Relaxed structures from a DFT study of a free-standing 0.48 nm diameter [10-10] nanowire of Cu2Al3 (P-3m1); 9 atoms per repeat

They can include metastable forms, forms that only their symmetry keeps from distorting, and reference structures, such as a clean host or a free molecule. Many lattices were held, and may come from another functional.

A wire (5 Al and 4 Cu atoms), relaxed in PBEsol:
9
Lattice="7.0949 0 0 0 15.3 0 0 -7.65 13.2502" pbc="T F F"
Al 2.426 3 5.026
Al 7.035 2.855 5.638
Cu 4.654 2.851 5.953
Cu 1.303 4.881 6.183
Al 3.679 5.088 6.22
Cu 6.043 4.946 6.497
Cu 2.66 3.284 7.591
Al 0.401 3.772 8.205
Al 4.909 3.748 8.313

A wire (5 Al and 4 Cu atoms), relaxed in r2SCAN:
9
Lattice="7.0949 0 0 0 15.3 0 0 -7.65 13.2502" pbc="T F F"
Al 2.425 3.011 5.033
Al 7.045 2.863 5.641
Cu 4.659 2.84 5.943
Cu 1.306 4.891 6.182
Al 3.681 5.064 6.216
Cu 6.039 4.954 6.501
Cu 2.656 3.286 7.607
Al 0.389 3.757 8.197
Al 4.91 3.759 8.306
